First-principles data

compound  space group  functional  result
SrPt2SnBi  P21/m  r2SCAN+rVV10  ρλ figure of merit along the worst transport axis 44.8 ×10⁻¹⁶ Ω m²
CaMnNiP2  #119  r²SCAN  ρλ figure of merit along the worst transport axis 24.7 ×10⁻¹⁶ Ω m²; transport spin polarization 73 %
Ru2ScV  #123  r²SCAN  ρλ figure of merit along the worst transport axis 23.7 ×10⁻¹⁶ Ω m²
Sc5Se2  C2/c  r²SCAN  ρλ figure of merit along the worst transport axis 40.1 ×10⁻¹⁶ Ω m²